Computed values

With DFT (PBEsol), we obtain for the GaZnMn₄C₂(11-20) surface [P-6m2] (4.3 Å thick film) a surface energy per unit area of 2.38 J/m2.

With MACE-MPA-0+D3(BJ) (machine-learned potential), we obtain for Ga₃InAlP₅ [Cm] a bulk modulus K of 85 GPa.

With r²SCAN+SOC, we obtain for a substitutional hafnium impurity at the rhodium site (HfRh) in CsCl-type InRh [Pm-3m] (substituted fraction x = 1/16) (remark: doubtful: it includes the strain energy of another functional's geometry) a substitution energy E_sub of 1.44 eV.

Calculations on the Co₃CsO₆(100) surface [C2/m] (9.4 Å thick film) with DFT (PBEsol) yield a surface energy per unit area of 0.86 J/m2.

Calculations on the (311) face of blue gold (In₂Au) (11.8 Å thick film) with r2SCAN meta-GGA yield a mean nearest-neighbour (NN) spacing of 2.792 angstrom, a distance between the top and bottom atomic planes of the slab of 10.87 angstrom and a shortest interatomic distance of 2.717 angstrom.

With r2SCAN meta-GGA, we obtain for a substitutional rhodium impurity at the gallium site (RhGa) in wolframite-type TaGaO₄ (substituted fraction x = 1/4) a lattice parameter along the a axis of 4.579 angstrom, a lattice constant b of 5.603 angstrom, a length of lattice vector c of 5.009 angstrom, an average of the 6 shortest interatomic distances from the doping site of 2.031 angstrom and a volumetric strain based on volume per atom of 1.031 %.

Calculations on a nanosheet of Hf₃S₄Se₂ [P31m] (1 layer thick) with r²SCAN+D3(BJ) yield a computed direct gap Eg,dir of 2.047 eV.

Calculations on WMoNb₁₀ [C2/m] with DFT (PBEsol) yield an average distance from Mo to its 8 nearest neighbors of 2.801 angstrom and an average distance from W to its 8 nearest neighbors of 2.808 angstrom.

Calculations on Ti2Br4ICl [Pm] with HSE06+D3(BJ) (remark: doubtful: it includes the strain energy of another functional's geometry) yield a heat of formation of -1.58 eV/atom.

Calculations on a neutral silicon-on-sulfur antisite (Si(S)) in V₂SiN₂S₂ [P-6m2] (periodic cell with 28 atoms) with DFT (PBEsol) (remark: doubtful) yield a net spin magnetic moment per cell of 0.203 Bohr magnetons and a largest on-site spin moment of 0.035 Bohr magnetons.

Calculations on Cu₅Ag [Cmmm] with r2SCAN meta-GGA yield a density of states N(E) averaged over approximately EF ± 0.2 eV of 0.285 states/eV per atom.

Calculations on a neutral Cs vacancy (4-fold site) in Cs2S [Pnma] (48-atom cell) with r2SCAN meta-GGA yield a mean outward displacement of first-shell atoms from the defect site of 0.161 angstrom and a maximum host-atom displacement of 0.357 angstrom.

With DFT (PBEsol), we obtain for the Sn₂Al₃CoZr₃(10-10) surface [P-62m] (12.1 Å thick film) a magnetization M of 0.00 μB/atom.

With r2SCAN meta-GGA, we obtain for In₂Ga₆As₆BiP [Pm] a heat of formation of -0.33 eV/atom.

With DD-r²SCANH, we obtain for Te substituting for Cl in Rb2GeCl4Br2 [I4/mmm] (1 in 16) a computed widest band gap in the vicinity of the Fermi level of 2.860 eV, a computed occupied-unoccupied gap of 2.860 eV, a net spin magnetic moment per cell of 1 Bohr magnetons and a largest on-site spin moment of 0.633 Bohr magnetons.

With r²SCAN+D3(BJ), we obtain for SnWS₂Te₂ [P1] a lattice parameter along the a axis of 3.593 angstrom, a lattice constant b of 6.342 angstrom and a length of lattice vector c of 13.44 angstrom.

Calculations on the Al₂Ag₂Co(11-20) surface [R3m] (8.4 Å thick film) with r2SCAN meta-GGA yield a work function φ of 4.34 eV.

With HSE06 hybrid DFT, we obtain for a film with its surfaces parallel to the (11-20) planes of ZnRh₂Sr (~11 Å thick, indexed on the ordered crystal's axes) a computed bandgap energy of 0.00 eV.

Calculations on Bi₂OSF₂ [Pmc2₁] with rVV10 yield a computed widest band gap in the vicinity of the Fermi level of 2.328 eV and a computed occupied-unoccupied gap of 2.328 eV.

With PET-OMat-S (machine-learned potential), we obtain for a substitutional cadmium impurity at the gallium site (CdGa) (site 1 of 5) in Ga₅InP₂As₄ [Pmm2] (substituted fraction x = 1/10) a substitution energy E_sub of 0.98 eV.

With SevenNet-0 (machine-learned potential), we obtain for Se substituting for O (site 2 of 2) in 6H-BaRuO3 [P63/mmc] (1 in 18) a substitution energy E_sub of 2.94 eV.

With HSE06 hybrid DFT, we obtain for a (10-10) film of Ta2Fe3Co (about 12 Å thick (on the ordered crystal's own axes)) a computed bandgap energy of 0.00 eV.

With SevenNet-0 (machine-learned potential), we obtain for a neutral Pt vacancy (10-fold site) in MoPt2Ge3 [Pmc21] (24-atom cell, from the pure elements) (remark: doubtful: it relaxed to a cell whose proportions differ from the given one's by over 8%) a formation energy E_f of 0.86 eV.

Calculations on the Ni₂LaSbN(100) surface [Cmcm] (7.5 Å thick film) with MGGAC yield a density of states N(E) averaged over approximately EF ± 0.2 eV of 0.616 states/eV per atom.

Calculations on a sheet of Sn2TeSe6 [C2/m] (2 layers) with vdW-DF-C09 yield a valence band maximum below the vacuum level of 5.66 eV.

With r²SCAN+rVV10, we obtain for a neutral germanium vacancy (VGe) (site 2 of 2) in Ge₃Si₁₃ [C2] (periodic cell with 48 atoms) a computed occupied-unoccupied gap of 0.000 eV.

With DFT (PBEsol), we obtain for the (100) surface of YSc2N3 [P4/nmm] (9.8 Å film) an E_vac − E_CBM of 2.67 eV.

With r²SCAN+rVV10, we obtain for HfSnS4 [C2/c] a computed bandgap energy of 1.16 eV.

With r2SCAN meta-GGA, we obtain for a substitutional yttrium impurity at the zirconium site (YZr) in polar orthorhombic ZrO₂ (substituted fraction x = 1/8) a lattice parameter along the a axis of 5.264 angstrom, a lattice constant b of 5.158 angstrom, a length of lattice vector c of 5.171 angstrom, an average of the 7 shortest interatomic distances from the doping site of 2.308 angstrom and a volumetric strain based on volume per atom of 2.571 %.

With r2SCAN meta-GGA, we obtain for the (10-10) surface of ZrCoGa [P-62m] (19.8 Å film) a computed bandgap energy of 0.00 eV.

Calculations on TiHfTe₄ [Imma] with DFT (PBEsol) (remark: without LO-TO splitting) yield a highest-frequency Γ mode without LO–TO splitting of 234 cm⁻¹.

Calculations on InAgAuPd [I-4m2] with r²SCAN+SOC yield a computed bandgap energy of 0.00 eV.